First-principles data

crystal  symmetry  case  theory  ΔEf [eV]
BaPd2Sb2  P4/nmm  neutral Sb vacancy, Sb-rich  DFT (r2SCAN)  1.22